crystal & symmetry & system & method & remark & result \\
\hline
monoclinic Ca$_5$Al$_2$Si$_3$O$_{14}$ & C2/c, monoclinic & (10-1)-oriented surface, Si termination above CaO, from the bulk band edges & DFT-HSE06 & - & electron affinity -0.12 eV \\
monoclinic SmCs$_{3}$P$_{2}$S$_{8}$ & #14 & (100)-oriented surface, Cs-terminated, with S beneath, from the bulk band edges & r2SCAN+rVV10 & 4f levels left out & ionization energy 4.51 eV \\
CuAl$_{0.625}$Ga$_{0.375}$Se$_2$ & I-42d, tetragonal & statistically disordered mixed crystal & DFT-r2SCAN & - & energy of formation -0.69 eV/atom \\
tetragonal Ag$_8$In & I4/mmm, tetragonal & - & DFT-r2SCAN & - & nearest neighbours (Ag–Ag) 2.89 Å; nearest neighbours (Ag–In) 2.94 Å \\
rhombohedral BiScS$_3$ & R3c, rhombohedral & sulfur diffusion via vacancies, ion charge: -2, path: the easiest that leads in all three directions & r2SCAN on a learned potential's paths & - & migration barrier in all three directions 0.58 eV \\
monoclinic NaY(PO$_4$)F & C2/m, monoclinic & Cl$_{\mathrm{O}}$, Wyckoff site 4i, x = 0.24, y = 0, z = 0.99 & r2SCAN with HSE06 band edges & - & emission width at 300 K (hole capture at charge -1) 0.91 eV \\
anhydrite (CaSO$_4$) & Cmcm, orthorhombic & Li$_{\mathrm{Ca}}$ & DFT-HSE06 & further charges may be stable & transition level above valence band (0/-1) 0.73 eV; transition level below conduction band (0/-1) 7.37 eV \\
LaZn2PN4 & I-42m & (102) surface, ending in N over N and LaZn2P & DFT-r2SCAN & - & surface energy 1.55 J/m2 \\